Simulation summary

Crystal  Symmetry  System  Method  Electronic DOS in a window of about ±0.4 eV centered on the Fermi energy [states/eV per atom]
Hf3Nb5C2N6  Amm2  (001)-plane biaxial strain: +2%, cell clamped out of plane  LAK  0.315